Crystal	Space group	Method	Remark	Formation energy per atom [eV/atom]
Sr2Pt3LiAs4	P-4m2, #115	PBEsol	-	-0.84
Cs3RbS2	P-4m2	HSE06	-	-1.09
ordered FeSn0.8Si0.2	P4/mmm, #123	BEEF-vdW	doubtful: it includes the strain energy of another functional's geometry	0.27
WRh3	I4/mmm	PET-MAD-S 1.6 (machine-learned potential)	-	-0.22
Ga2Bi2Se5	P-3m1, #164	rev-vdW-DF2	-	-0.37
MgDy2S3	P-3m1, #164	PBEsol	-	-1.98
InGaNAs	Pmm2, #25	r2SCAN	-	-0.11
NaIn2I3	Immm, #71	PBEsol	-	-0.83
InSnBi	Pnma, #62	HSE06	doubtful: it includes the strain energy of another functional's geometry	0.11
Hg4Zn4SeSTe6	P1, #1	PET-OMat-S (machine-learned potential)	-	-0.32
Ba2N	R-3m, #166	rev-vdW-DF2	-	-0.58
In2AsSb2P5	I-4m2	HSE06	doubtful: it includes the strain energy of another functional's geometry	0.21